Simulation summary

When an extra He atom in amorphous Ti35Al15N50 (mean over cells) is calculated with DFT (r2SCAN) (remark: not checked against measurements; leaves out a cell with no converged saddle; a learned potential made the glass), the zero-point correction to the activation energy of permeation (from He gas) is 0.09 eV.